We ran N12 on TiBr2Cl [#38] (keeping the ZrBr2Cl lattice) and found that its calculated smallest direct gap is 0.349 eV.

When Sc6WO12 [R-3] (+2.4% biaxial strain in the (0001) plane) is calculated with HSE06 hybrid DFT (remark: doubtful: two programs disagree under PBEsol), the energy relative to the unstrained cell is 11.84 meV/atom.

When In2Ta3S6 [#155] is calculated with sX-LDA, the calculated band gap is 0.00 eV.

When NiCo3Ti2SiGe3 [#1] (under uniaxial strain of +2% in the [100] direction) is calculated with r2SCAN meta-GGA, the lattice constant a is 5.283 Å, the lattice constant b is 5.172 Å, the lattice constant c is 5.623 Å, the density is 7.066 g/cm³, the mean distance to the nearest neighbour is 2.343 Å and the shortest distance from Ti to its first shell of neighbours is 2.784 Å.

When PtTaHf2S8 [#156] is calculated with HSE06 hybrid DFT (remark: doubtful: it includes the strain energy of another functional's geometry), the formation energy is -1.24 eV/atom.

When Cu4Pt5Rh [#123] is calculated with r2SCAN meta-GGA, the formation energy is -0.13 eV/atom.

When AlCdF5 [#71] (keeping the CuAlF5 lattice) is calculated with HSE06 hybrid DFT, the onset of strong absorption (10 per μm) is 9.433 eV, the reflectance at 589 nm is 2.545 %, the refractive index at 589 nm is 1.380, the extinction coefficient at 589 nm is 0.000, the refractive index at 193 nm is 1.435 and the extinction coefficient at 193 nm is 0.000.

We ran GGA-PBEsol on Nb3Ru6AlNi2 [Immm] (on the lattice of Nb3Ru6Ti2Al) and found that its density of states within about 0.4 eV of the Fermi level is 1.171 states/eV per atom.

We ran HSE06 hybrid DFT on chalcopyrite CuBSe2 ((001) biaxial strain, ε∥ = -4.5%, ε⊥ = 0) and found that its calculated smallest direct gap is 2.455 eV, its median energy of the optical transitions is 6.497 eV, its energy relative to the unstrained cell is 52.06 meV/atom and its mean in-plane stress, positive in tension is -12.09 GPa.

When indium monosulfide (InS) [#164] is calculated with DFT-LDA, the elastic constant C33 is 36.49 GPa, the elastic constant C44 is 17.96 GPa and the Poisson's ratio (Hill average) is 0.259.

When Mn23Si6 [#225] (1.5 GPa) is calculated with GGA-PBEsol, the density of states within about 0.4 eV of the Fermi level is 1.092 states/eV per atom, the spin polarisation near the Fermi level is 9.98 %, the shear modulus (Hill average) is 98.68 GPa, the Young's modulus (Hill average) is 254.7 GPa, the elastic constant C11 is 300.7 GPa and the elastic constant C12 is 153.9 GPa.

When Sn2Mn3 [#62] ((001) in-plane biaxial strain of -2.25%) is calculated with HSE12 (remark: doubtful), the energy relative to the unstrained cell is 9.039 meV/atom and the mean in-plane stress, positive in tension is -3.097 GPa.